Computed values

r2SCAN meta-GGA run on Cl6K3Y (R-3, #148), neutral interstitial neon, 30-atom cell (remark: doubtful: the cell, or its vacuum, may be too small for this result) finished: largest shift of a host atom = 0.820 Å
PET-OMat-S (machine-learned potential) run on N6TiZr5 (C2/m, #12), niobium-on-zirconium substitution (site 1 of 3), 1 in 15 finished: substitution energy = 1.58 eV
DFT (PBEsol) run on Ag2In4Sc (P4/mmm, #123) finished: density of states within about 0.4 eV of the Fermi level = 0.357 states/eV per atom
r2SCAN+rVV10 run on Ge2TaTi2Zr (P4mm, #99), hafnium-on-titanium substitution, 1 in 8 finished: density of states within about 0.4 eV of the Fermi level = 0.645 states/eV per atom
r2SCAN+rVV10 run on In4S5Sc2Te3 (Pm, #6) finished: density of states within about 0.4 eV of the Fermi level = 0.309 states/eV per atom
mTASK run on PbSe (P63/mmc), (11-20) surface, 8.4 Å film finished: electron affinity = 2.63 eV [observed: PbSe (Fm-3m): electron affinity = 4.2 eV]
v2-sregTM run on Hf2NbGa, (110) film, about 7 Å thick finished: work function = 4.51 eV
r2SCAN meta-GGA run on Bi2NaO6Sc (R3, #146), tellurium-on-bismuth substitution (site 1 of 2), 25% Te finished: lattice constant a = 5.569 Å, lattice constant c = 15.80 Å, mean distance from the doped site to its 6 nearest neighbours = 1.954 Å, change in volume per atom = 0.832 %
vdW-DF2 run on B4IrPt (Pmm2, #25) (remark: doubtful: it includes the strain energy of another functional's geometry) finished: energy of mixing from IrB2 and PtB2 in the Pmmn structure = 17.10 meV/atom
DFT (PBEsol) run on CHf2Si (P63/mmc, #194), (11-20) surface, 6.5 Å film (remark: doubtful) finished: density of states within about 0.2 eV of the Fermi level = 0.582 states/eV per atom
rVV10 run on WMoSeTe3 (Pmn21), sheet, 2 layers finished: cleavage energy = 0.48 J/m²
r2SCAN meta-GGA run on CN4Ta3V2 (P-6m2, #187), neutral vacancy on the nitrogen sublattice (next to 6 Ta), 40-atom cell finished: mean outward shift of the defect site's first shell of neighbours = 0.017 Å, largest shift of a host atom = 0.021 Å
r2SCAN meta-GGA run on AgAuK2O4 (Amm2, #38), (010) surface, 10.7 Å film finished: electron affinity = 3.74 eV
DFT-LDA run on AsP5 (Cm), sheet, 1 layer finished: hole mass (harmonic mean over directions) = 0.229 m_e
HISS run on Co3PtSc2 (P63/mmc, #194), neutral scandium antisite on the cobalt site, 36-atom cell finished: density of states within about 0.4 eV of the Fermi level = 0.381 states/eV per atom, spin polarisation near the Fermi level = -5.73 %, net spin moment of the cell = 19.9 μB, largest spin moment on one atom = 2.032 μB
r2SCAN meta-GGA run on CoV5 (Cmmm, #65) finished: density of states within about 0.4 eV of the Fermi level = 1.059 states/eV per atom